DFT results

With r2SCAN, harmonic, we obtain for Zr$_3$Sc$_5$N$_8$ (space group #166) (element: N) a one-dimensional root-mean-square displacement of nitrogen at 298 K from r2SCAN of 0.06 Å.